TiRu3O8 (No. 148), neutral vacant oxygen site (next to 3 Ru), 24-site supercell, all Δμ = 0 relative to the elemental phases by MACE-MPA-0 (machine-learned potential) => ΔE_f 3.0 eV
defect chalcopyrite zinc gallium telluride, silicon at the gallium position (site 1 of 2), site fraction 1/10 by MACE-MPA-0 (machine-learned potential) => substitution energy 1.1 eV
CSi7 (No. 38), neutral silicon antisite on the carbon site, 32-atom cell, C-rich growth conditions by GGA-PBE => ΔE_f -2.0 eV
B2 PdAl (No. 221), (110)-oriented surface, film thickness 10.9 Å by r²SCAN => WF 4.9 eV